Simulation summary

According to r²SCAN+rVV10, Fe4Se9Sn in P-1 has an average surface energy γ_avg of the Wulff particle of 0.51 J/m2, a fractional area of the dominant set of symmetry-equivalent faces on the Wulff polyhedron of 67 %, a particle flatness (Wulff model) of 3.5, a degree of elongation of the equilibrium particle shape of 1.18, an equilibrium morphology sphericity of 0.67 and an E_f of a 5 nm nanoparticle of -0.231 eV atom⁻¹.

According to r²SCAN, the (301) surface of Cu12Si in Im-3 has a specific surface energy of 1.69 J/m2.

According to r²SCAN+rVV10, FeGdSc30Se32Te16 in Pmm2 has an E_form of -1.71 eV atom⁻¹.

According to r²SCAN, fergusonite samarium orthoniobate has an elastic shear modulus of 57 GPa and a Young's modulus E of 151 GPa.

At the HSE06 level, AgAuS4SiZn in I-4 shows a calculated minimum vertical gap between the valence and conduction bands of 2.45 eV.

At the r²SCAN level, GdLi2N3Si in C2/m shows a volume of 12.6 Å³/atom.

According to HSE06, LuBiAsCl3 in P-3 has a calculated minimum vertical gap between the valence and conduction bands of 1.85 eV and a calculated band-gap energy (incl. SOC) of 1.16 eV.

According to derived from a search for surface states (r²SCAN), Al3As4In in Pmn2_1 (remark: may differ on a face or cut of like energy) has a bulk bandgap retention at the surface with a semilocal functional of 90 %.